Computed values

tetragonal LaCuAlSi<sub>2</sub> (100) surface (I-4m2), d<sub>slab</sub> = 8.1 Å; HSEsol (remark: doubtful: it includes the strain energy of another functional's geometry); surface energy: 1.23 J/m2
tetragonal LuNbO<sub>4</sub> (I4<sub>1</sub>/amd); HSE06+BSE; reflectance at 589 nm: 12.14 %; refractive index at 589 nm: 2.069